According to DFT-PBEsol, the open step along [11-2] on the (111) surface of CoSi2 (fluorite structure, unreconstructed, terrace ending in a whole Si-Co-Si layer, one layer high, from the vicinal (375) surface with terraces 9.4 Å wide, third lowest-energy edge termination in PBEsol at midway chemical potentials, whose least coordinated atom is Co with 4 neighbours, with 1 fewer Si atom per period than the crystal and its terraces would have, mean over the Co atoms with 7 neighbours within 2.76 Å) has an outward displacement from the bulk site (normal to the vicinal surface) of 0.04 Å, a mean change in its bond lengths from the bulk of -0.3 % and a centre of its occupied d states (relative to the Fermi level) of -2.18 eV.